A neutral Al-on-In antisite (site 1 of 3) in InAlSe2 in Cm (36-atom cell, from the pure elements) was studied in MS2 (remark: doubtful: it includes the strain energy of another functional's geometry), where its E_f equals -0.65 eV.